DFT results

1. V2BaO6 (C222, No. 21), point defect Ge(V) (site 1 of 2), sublattice concentration 1/6: DD-r2SCANH (remark: doubtful) calculated widest band gap in the vicinity of the Fermi level 3.322 eV
2. beta-K2SO4-type Ba2SiO4, point defect B(Si), sublattice concentration 1/4: r2SCAN+D4 total spin moment per cell 1 μB, largest local magnetic moment (spin contribution) 0.508 μB